Calculated properties

RPBE//rev-vdW-DF2 run on surface step CHC(O)CHCO* + O* → CC(O)CHCO* + OH* on the (101̄1) face of ruthenium (remark: not checked against measurements) finished: energy change of the surface reaction, each species adsorbed on its own = 0.30 eV
DD-r2SCAN run on Si, In on a lattice site next to a monovacancy, net spin 2 μB at charge -1 and 1 μB at charge -2 (remark: it has rearranged away from the named sites; the spin is unsure) finished: charge-state transition level (-/2-) referenced to the VBM = 1.12 eV, charge-state transition level (-/2-) under the CBM = 0.03 eV
r2SCAN run on amorphous InGaZnO₄ with a low mass density of 5.53 g cm⁻³, O atom (neighbours Zn at 1.95 Å (which has 5 O), Zn at 1.97 Å (4 O), In at 2.11 Å (6 O), Zn at 2.30 Å (4 O); 2.5 Å from the defect) at interstitial H (charge -1; as H on metal; nearest metals Zn at 1.7 Å, In at 1.9 Å, Zn at 3.0 Å, Ga at 3.3 Å and Ga at 3.5 Å) (remark: not checked against measurements; a learned potential made the glass; usually not the lowest form at this charge; without the cell's charged background, about 0.2 eV higher per unit of positive charge; with the core hole its sign may differ) finished: initial-state O 1s binding energy relative to the average for oxygen in the defect-free film = -0.29 eV, initial-state chemical shift of the O 1s XPS binding energy from the same atom's defect-free value = -0.66 eV
r2SCAN+rVV10 run on isolated slab with 8 metal-atom layers built from bulk P21/c HfO₂ in the (110) orientation, with 3 × (O replaced by 2 F) on each face per 38 Å² cell (remark: not checked against measurements; the k-mesh can miss a band edge) finished: mean electron affinity χ of the two faces, referenced to the bulk conduction band minimum = 5.37 eV
LAK run on orthorhombic SrCdGe in Pnma, r2SCAN structure, axes b < a < c (remark: its Fermi surface is small, so slight doping could change this greatly) finished: ρ₀λ product along a (constant mean free path approximation) = 355 ×10⁻¹⁶ Ω m², (ρ₀λ)_b, constant mean free path = 239 ×10⁻¹⁶ Ω m², ρ₀λ product along c (constant mean free path approximation) = 199 ×10⁻¹⁶ Ω m², product of bulk resistivity and electron mean free path ρ_0λ (constant λ, conductivity averaged over directions) = 250 ×10⁻¹⁶ Ω m²
r2SCAN run on ZrO₂ + 3.12 at.% Ga + 3.12 at.% Ta (cation basis), orthorhombic Pbca, antipolar, stress-free, one quasi-random Zr30GaTaO64 cell (remark: not checked against measurements) finished: ΔE vs. Pca2_1 = -3.7 meV per formula unit
LC-ωPBE-D3(BJ)/SMD//B3LYP-D4 run on breaking of the Si-Ge bond in a cluster model of SiGe, SiH(GeH₃)(SiH₃)-GeH₃, on reaction with F⁻ in the aqueous phase, 3 further explicit waters, etchant at 1 mol/L, an alternative to the lowest path found, associative path (remark: this method missed its lab check; rough, as a constrained structure stands in for a saddle; ωB97M-V's barriers for Ge and SiGe are far above those from measured etch rates) finished: Gibbs free energy barrier at 25 °C (largest rise from the reactants or any preceding minimum) = 116.4 kJ/mol
r2SCAN run on 4H-SiC, W interstitial, net spin 1 μB at charge +1 and 0 μB at charge 0 finished: generalised configuration coordinate offset ΔQ between the +1 and 0 charge states = 1.32 amu^½ Å, ΔR_max between charge states +1 and 0 = 0.10 angstrom
ωB97M-V/SMD//B3LYP-D4 run on first transition state in the aqueous oxidation of the Ga-As bond of Ga(OH)2(H2O)-AsH2 (a cluster model of GaAs) by H2O2, 3 further explicit waters, etchant at 1 mol/L, multistep oxidation; at this point: As-O forms, O-O breaks and 2 H transfers (remark: probably too high, as this functional overestimates saddles with a long O-O bond) finished: Wiberg bond index (WBI) for the Ga-As bond to the departing group = 0.87, partial charge on the central Ga from IAO population analysis = 1.12 e, IAO partial charge of the leaving arsenic atom = 0.05 e
r2SCAN run on amorphous indium gallium zinc oxide with an atomic ratio of In:Ga:Zn = 1:1:4, In atom (bonded to 5 O; 3.45 Å from the defect) at interstitial H (charge -1; as H on metal; nearest metals Zn at 1.6 Å, Zn at 2.0 Å, Zn at 2.5 Å, Zn at 2.7 Å and Zn at 3.1 Å) (remark: such values missed their lab check, which had only other elements; a learned potential made the glass; usually not the lowest form at this charge) finished: nuclear quadrupole interaction constant C_Q(¹¹⁵In) = -196 MHz, EFG asymmetry parameter η = 0.60
PBEsol ΔSCF on r2SCAN+rVV10 geometries run on bare CoSi2(111), ending in a Si-Co-Si trilayer, surface Si atom (bonded to 3 Co and Si, and to N of the adsorbate; 0.1 Å above the adsorbate-free surface's top heavy atom) beside reacted SiH2(NHtBu)2 (split into C8H21N2Si (on Co and Si) and H (on Co and Si)), coverage 0.91 per nm² (remark: its lab check passed, but had no case like this; other products may be lower) finished: Si 2p3/2 XPS peak position on a Fermi-referenced binding-energy scale calibrated with one measured line = 99.70 eV, Si 2p3/2 core-level shift with respect to the substrate line = 0.13 eV
rev-vdW-DF2//r2SCAN+rVV10 run on β-Si3N4(0001) with 6.0 NH2 and 6.0 NH per nm², reaction N-H* + SiH3(NSi2H6) → N-SiH2(NSi2H6)* + H2 (first ligand exchange), 1.50 nm² cell (remark: not checked against measurements; includes a rearrangement after desorption) finished: energy needed to release the adsorbed product into the gas phase = -0.09 eV